Computed values

We ran r²SCAN+rVV10 on a surface O atom (bonded to 3 Pt; level with the surface's top heavy atom; one of 4 alike) of Pt(111), with a quarter layer of O in fcc hollows (2×2) and found that its bond length O-Pt is 2.01 Å.
When a C atom (in C3H9O3Si; bonded to 3 H and Si; one of 2 alike) of the adsorbed product of the step O-SiMe3* + O3 → O-SiMe2(CH2-OOOH)* (earlier: SiMe3(NMe2) binds at O-H and loses NMe2 as HNMe2) on hydroxylated α-cristobalite SiO$_{2}$(101) (single silanols, 4.9 OH/nm²) (coverage 0.61 × 10¹⁴ cm⁻²) is calculated with r²SCAN on r²SCAN+rVV10 geometries (remark: the product may have lower forms), the Bader charge of C (ground state) is -0.78 e, the Bader charge of C (with the core hole, counting its charge) is -1.43 e, the adsorbate's gain of Bader electrons with the core hole (which overstates the charge transfer) is 0.07 and the range of the initial-state C 1s shifts over the like atoms (highest less lowest) is 0.11 eV.
When an Co adatom on Co(10$\bar{1}$0) is calculated with transition-state theory on r²SCAN+rVV10 with RPBE's prefactor (remark: this method missed its lab check on barriers; the prefactor is assumed, and may be tenfold off), the rate per path of exchange with a surface atom (25 °C) is 6.2e-05 s⁻¹, the rate per path of exchange with a surface atom (100 °C) is 0.15 s⁻¹, the rate per path of exchange with a surface atom (250 °C) is 1100 s⁻¹ and the rate per path of exchange with a surface atom (400 °C) is 150000 s⁻¹.
When YNi$_{4}$P$_{2}$ (space group No. 136) (structure optimized with r2SCAN) is calculated with r²SCAN with spin–orbit coupling + Boltzmann transport with a constant mean free path (remark: not checked against measurements), the transverse orbital magnetoresistance Δρ/ρ (averaged over three axes, with field times mean free path at 100 T nm) is 4.1 %, the transverse orbital magnetoresistance Δρ/ρ (averaged over three axes, with field times mean free path at 1000 T nm) is 84 %, the longitudinal orbital magnetoresistance Δρ/ρ (averaged over three axes, with field times mean free path at 100 T nm) is 1.3 % and the longitudinal orbital magnetoresistance Δρ/ρ (averaged over three axes, with field times mean free path at 1000 T nm) is 20 %.
When a vacancy of Al in wurtzite AlN (space group P63mc) (charge 0, spin 3/2, about C3v symmetry, nucleus: N with 3 Al at 1.86 to 1.88 Å, with the most spin, mean of 3 alike) is calculated with HSE06, the isotropic ¹⁴N hyperfine coupling a is 10.5 MHz, the axial ¹⁴N hyperfine coupling b (A∥ = a + 2b) is 10.8 MHz, the quadrupole coupling eQVzz/h of ¹⁴N is 4.70 MHz, the field-gradient asymmetry η is 0.03, the net spin on the atom (in its Voronoi cell) is 0.709 electrons and the net s spin on the atom (in its PAW sphere) is 0.020 electrons.
When a Hg$_{Hf}$ center in monoclinic HfO$_{2}$ (lowest formation energy configuration for each q) is calculated with HSE06 (remark: the supercell may bias an open shell's anisotropy; not checked against measurements), the transition level above the valence band top at a hydrostatic volume change of -1.5% (0/-1) is 1.356 eV, the transition level above the valence band top at -2% biaxial strain in the (001) plane (0/-1) is 1.335 eV, the transition level above the valence band top at -1% strain under uniaxial stress along [100] (0/-1) is 1.378 eV and the transition level above the valence band top at +1% strain under uniaxial stress along [100] (0/-1) is 1.376 eV.
We ran PBEsol on HSE06 geometries on the H$_{i}$-H$_{i}$ associate in m-ZrO$_{2}$ (charge -1, spin 1/2, about C1 symmetry, nucleus: Zr with 7 O at 2.08 to 2.26 Å, 3.24 Å from the atom with the most spin) (remark: hardly checked against measurements for such a metal; this charge is never the stable one; the orbital term is left out, and may be large; the isotropic part lacks core polarization) and found that its axial ⁹¹Zr hyperfine coupling b (A∥ = a + 2b) is -5.19 MHz.
When one Sc atom on a perfect, vacancy-free 1T-PtS$_{2}$ ML sheet (freestanding) is calculated with r²SCAN+rVV10 (remark: not checked against measurements; a trap on the path costs more to leave), the barrier to pass through the sheet from where it lands is 0.69 eV.
We ran r²SCAN on r²SCAN+rVV10 geometries on a surface Mo atom (bonded to H and 10 Mo, and to C of the adsorbate; level with the adsorbate-free surface's top heavy atom; one of 3 alike) beside intact adsorbed (2,4-dimethylpentadienyl)(ethylcyclopentadienyl)ruthenium on adsorbate-free Mo (110) facet (coverage 0.89 × 10¹⁴ cm⁻²) (remark: partly dissociated, with a bond stretched by over 18%) and found that its Bader charge of Mo (ground state) is 0.11 e, its Bader charge of Mo (with the core hole, counting its charge) is -0.33 e and its range of the initial-state Mo 3d5/2 shifts over the like atoms (highest less lowest) is 0.08 eV.
When MoOCl4 adsorbed on a full inhibitor layer of bis(dimethylamino)dimethylsilane (bound by SiMe2(NMe2)2 → SiC4H12N* + C2H6N*; 1.3 per nm²), less one molecule per cell, on bare (110) face of tungsten (in-plane cell area 1.48 nm²) is calculated with optB88-vdW//r²SCAN+rVV10 (remark: not checked against measurements; its electronic state is in doubt), the molecular adsorption energy (negative if bound) is -5.33 eV.
When the reaction Zn-O + H2O → Zn-OH + H-O of one molecule with one Zn-O bond in Zn$_{2}$SiO$_{4}$ glass (at one 2.09 Å bond picked for a low product, with the attacked Zn bonded to 4 O, and the leaving O to 1 Si and 2 Zn at angles of 97° and 137° to the bond) is calculated with r²SCAN+rVV10 (remark: a learned potential made the glass), the zero-point correction to the energy of the molecule beside the bond before it reacts (relative to the free gas and the empty glass) is 0.14 eV.
We ran r2SCAN on a Ta$_{Si}$ center in β-Si$_{3}$N$_{4}$ (defect charge of +1) and found that its displacement of Ta from the lattice site is 0.12 Å.
We ran optB86b-vdW on r²SCAN geometries on an Al$_{Mo}$ center in Mo$_{2}$C (space group No. 60) (element-rich limits at μ$_{i}$ = μ$_{i}$(pure element) or where a vacancy formation energy reaches zero, other compounds neglected) (remark: not checked against measurements) and found that its solution energy (Mo-rich, Al from bulk Al) is 0.47 eV and its solution energy (C-rich, Al from bulk Al) is 0.19 eV.
When the aqueous cleavage of the Si-C bond of Si(OH)3-CH2SiH3 (a cluster model of SiC or SiCO) by HF2⁻ (4 further explicit waters, etchant at 1 mol/L, associative path) is calculated with LC-ωPBE-D3(BJ)/SMD//B3LYP-D4 (remark: this method missed its lab check), the Gibbs energy barrier at 25 °C (largest rise from the reactants or any minimum reached first) is 155.4 kJ/mol and the log10 of the Eyring rate per bond in s⁻¹ (25 °C, 1 mol/L of etchant) is -14.4.
When the SiI + F⁻ channel of DEA to gaseous SiFI is calculated with CCSD(T)//ωB97X-D3(BJ) (remark: not checked against measurements), the thermochemical threshold energy at 0 K is 2.77 eV.
When layered hexagonal phase of GaN with a gadolinium cation fraction of 8.33%, constrained to stay flat (zero pressure, one Ga$_{44}$Gd$_{4}$N$_{48}$ SQS) is calculated with r²SCAN+rVV10 (remark: not checked against measurements), the energy relative to the wurtzite phase is 422.9 meV per formula unit.